DFT results

Compound & Symmetry & System & Functional & Result \\
\hline
CuNi$_{2}$TeO$_{6}$ & R3 & - & r²SCAN+rVV10 & density of states within about 0.4 eV of the Fermi level 0.300 states/eV per atom; spin polarisation near the Fermi level -85.64 %; largest spin moment on one atom 1.671 μB \\
Ti$_{2}$InN & P6$_{3}$/mmc & In-site Nb, on 1 of 8 sublattice sites & rev-vdW-DF2 & density of states within about 0.4 eV of the Fermi level 0.591 states/eV per atom \\
Ti$_{4}$TaGe$_{3}$ & I4/mcm & neutral Ge-site vacancy (next to 2 Ta and 8 Ti), 32-atom simulation cell & DFT-PBEsol & density of states within about 0.4 eV of the Fermi level 0.920 states/eV per atom \\
Ca$_{3}$Ag$_{2}$Zn & Cmmm & neutral H in an interstitial position, 24-atom simulation cell & vdW-DF-cx & density of states within about 0.4 eV of the Fermi level 0.650 states/eV per atom \\